(10-10)-oriented Al2PtSr surface (R-3m, rhombohedral), 9.9 Å slab / MACE-MPA-0 (machine-learned potential) / surface formation energy: 1.1 J/m2